Calculated properties

HfFe<sub>2</sub>InSb (space group I4mm, no. 107) was studied in DFT (PBE), where its near-Fermi-level density of states (DOS, window half-width ≈ 0.4 eV) equals 0.712 states/eV per atom and its largest local spin magnetic moment μ<sub>spin</sub> equals 2.560 μB.